Computed values

dissociation of ZnH(SiH3) into Zn(SiH3) and H in the gas phase
functional: B2GP-PLYP-D3(BJ)//ωB97X-D3(BJ)
remark: not checked against measurements
BDE(0 K): 3.12 eV

gaseous SiH(NHtBu), name: (tert-butylamido)hydridosilicon
functional: CCSD(T)//ωB97X-D3(BJ)
remark: not checked against measurements
ionisation energy (vertical): 8.38 eV
IP_ad: 7.99 eV

amorphous InGaZnO4 of low density (5.53 g/cm³), Zn atom (bonded to 4 O at 1.89 to 2.04 Å), defect-free, quenched sample 6
functional: r2SCAN meta-GGA
remark: such values missed their lab check; a learned potential made the glass
⁶⁷Zn quadrupole coupling C_Q (eQV_zz/h): -29.0 MHz
electric-field-gradient (EFG) asymmetry η: 0.52

In-Ga-Zn oxide (amorphous, 3:1:1 metal atomic ratio), O atom (neighbours In at 2.07 Å (which has 5 O), In at 2.11 Å (5 O), In at 2.12 Å (5 O)), defect-free, quenched sample 2
functional: r2SCAN meta-GGA
remark: not checked against measurements; a learned potential made the glass
initial-state contribution to the O 1s binding energy shift from the average over O atoms in the defect-free film: -0.42 eV

a-In-Zn-O (cation ratio In:Zn = 1:3), O atom (of a hydroxyl; neighbours Zn at 1.96 Å (which has 4 O), Zn at 2.10 Å (5 O), Zn at 2.13 Å (4 O); H at 0.981 Å; 0.98 Å from the defect) at interstitial H (charge +1; as a hydroxyl; nearest metals Zn at 2.5 Å, Zn at 2.5 Å, Zn at 2.6 Å, Zn at 2.6 Å and Zn at 2.6 Å), 1 eV broadening, energy scale calibrated to ZnO's measured peak
functional: LAK with a full core hole on r2SCAN geometries
remark: such values missed their lab check; a learned potential made the glass; includes a lasting rearrangement of the glass
rising-edge energy at 0.25 Mb in the O K-edge absorption spectrum: 533.67 eV
centroid energy of the O K-edge absorption spectrum between 528 and 548 eV: 539.47 eV
O K-edge XAS peak position (1st of 2 peaks): 536.0 eV
E_peak (O K-edge XAS, 2nd of 2 peaks): 544.2 eV

formation of [ZnCl(H2O)5]⁺ from [Zn(H2O)6]²⁺ and Cl⁻ in water with loss of H2O
functional: PBE0-D3(BJ)/SMD//B3LYP-D4 with 12 explicit outer waters
remark: the same calculation in ωB97M-V/SMD missed its lab check; the method's mean absolute error on like measurements is 2.2 log units
log stability constant (log₁₀ K) at 25 °C: 1.0

unsupported (100) nanosheet comprising 6 cationic layers of orthorhombic Pca21-ZrO2, polar axis c, 1×2 cell, bare, doped with 2 Gd for Zr and 1 O vacancy per 51 Å² cell, dopants in the outermost cation layer
functional: one-shot HSE06 on r2SCAN+rVV10 orbitals and geometries
remark: the same calculation in r2SCAN+rVV10 missed its lab check; the doped film is only metastable; the doped film is only metastable with the dopants in the middle
segregation energy (mid-film reference, negative values favorable): -0.426 eV per Gd

gas-phase dissociation CuCp(CNMe) → CuCp + CNMe, CNMe: methyl isocyanide
functional: B2GP-PLYP-D3(BJ)//ωB97X-D3(BJ)
remark: not checked against measurements
BDE(0 K): 2.37 eV

reaction H2O* + Cl* → HCl* + OH* on Ni-terminated δ-Ni2Si(100) (axes b < a < c)
functional: r2SCAN+rVV10//rev-vdW-DF2
remark: not checked against measurements
ΔE of reaction with adsorbates at infinite separation: 0.83 eV

Co (P6_3/mmc), free-standing (0001) nanofilm (thickness 1.78 nm), 9 atomic layers, 300 K, current along [1-100]
functional: RPBE on rescaled PBEsol geometries
remark: not checked against measurements
ballistic conductance per unit width for a Fermi level shift of -0.2 eV: 24.2 G₀/nm
ballistic conductance per unit width for a Fermi level shift of -0.1 eV: 25.2 G₀/nm
ballistic conductance per unit width for a Fermi level shift of +0.1 eV: 25.8 G₀/nm
ballistic conductance per unit width for a Fermi level shift of +0.2 eV: 26.9 G₀/nm

diamond (C), substitutional Ni impurity (Ni_C), net spin 1 μB at charge +1 and 2 μB at charge 0
functional: r2SCAN meta-GGA
remark: the spin is unsure; such values missed their lab check
emission FWHM at 0 K for hole capture in charge state 0: 0.22 eV

SiH2 adsorbed on Si-terminated ZrSi2(021) (axes c < a < b)
functional: rev-vdW-DF2
remark: this method missed its lab check
energy of formation from SiH4(g) and H2(g): -0.86 eV